- Sb⁻ + CF$_3$ channel in DEA to Sb(CF$_3$) in the gas phase: ωB97M-V//ωB97X-D3(BJ) (remark: not checked against measurements) thermochemical onset at 0 K 1.06 eV
- clean Mo(110) surface, reaction AlEt3 → AlEt2* + Et* (AlEt3 = triethylaluminium) at a full inhibitor layer of (dimethylamino)trimethylsilane (bound by SiMe3(NMe2) → SiC5H14N* + ½ H2; 2.0 per nm²), less one molecule per cell,, 1.54 nm² cell: r2SCAN+rVV10 (remark: not checked against measurements) TS energy relative to separated reactants -2.24 eV, activation energy E$_a$ referenced to the adsorbed state 0.31 eV, increase in TS energy caused by the inhibitor, relative to the uninhibited surface, each at its best site 0.26 eV, E(adsorbed products) − E(separated reactants) -2.94 eV
- the reaction NbI* → Nb* + I* on Si-terminated NbSi2(10-12): rev-vdW-DF2 TS Nb···I distance (bond cleavage) 3.80 Å, ν$_{imag}$ of the transition state (magnitude, slab frozen) 17 cm-1, net atomic Bader charges summed over the adsorbate in the transition state 0.26 e, ΔZPE‡ (forward) -0.01 eV
- gaseous Sn(OtBu)2, name: bis(tert-butoxo)tin: r2SCAN-D4//ωB97X-D3(BJ) (remark: not checked against measurements) ionization energy without geometry relaxation 8.31 eV, adiabatic ionization energy 8.20 eV, EA_vert 0.47 eV, adiabatic electron affinity (EA_a) 0.78 eV, negative-ion vertical detachment energy 1.04 eV
- dipalladium silicide (space group P-62m, hexagonal), N$_{i}$ defect, most stable site, N next to 2 Si, N taken from N2 gas: RPBE on rescaled r2SCAN geometries (remark: not checked against measurements) heat of solution without zero-point correction 2.23 eV, dissolution energy with r2SCAN zero-point correction 2.22 eV
- F⁻ formation from gaseous SF$_3$Cl by electron-induced ion-pair dissociation, leaving SF$_2$Cl⁺: PBE0-D3(BJ)//ωB97X-D3(BJ) (remark: not checked against measurements) thermochemical onset at 0 K 8.60 eV
- reaction MoO2Cl2* + Si* → MoO2Cl* + SiCl* on Mo/Si-terminated tetragonal MoSi2(110): r2SCAN+rVV10//rev-vdW-DF2 (remark: this method puts whole depositions too far uphill) reaction energy relative to isolated adsorbed species, without coadsorbate interactions 0.49 eV
- gaseous IrOBr, name: bromooxoiridium: PBE0-D3(BJ)//ωB97X-D3(BJ) (remark: not checked against measurements) ionization energy without geometry relaxation 9.77 eV, adiabatic ionization energy 9.68 eV, EA_vert 2.46 eV